{"formula": "a single Pd adatom at a close-packed step of Rh(100)", "xc": "RPBE", "energy at the step's foot relative to the terrace [eV]": -0.241}
{"formula": "lone Ag adatom at a step of Ir(100) whose edge runs along a close-packed row", "xc": "RPBE", "energy at the step's foot relative to the terrace [eV]": -0.093}
{"formula": "lone Al adatom at a step of W(110) whose edge runs along a close-packed row", "xc": "r2SCAN+rVV10", "remark": "the slab's magnetism may be an artefact", "energy at the step's foot relative to the terrace [eV]": -0.767}